DFT results

compound, system, method, remark, change from the bulk in the spacing between cation layers 7 and 8 (counted from the polarization's positive face) [%]
a free-standing (011) film of 8 cation layers cut from polar orthorhombic (Pca21) HfO2, "polar axis c, with 1 × (Cl⁻ added on the positive face and H⁺ added on the negative face) per 37 Å² cell", r²SCAN+rVV10, not checked against measurements, -9.8